{"formula": "ordered Mg0.25Zn0.75O", "sg": "Cm, monoclinic", "case": "+2.4% (100) biaxial strain, out-of-plane dimension fixed", "xc": "PBEsol", "lowest zone-center optical phonon frequency (negative if imaginary) [1/cm]": 103.9}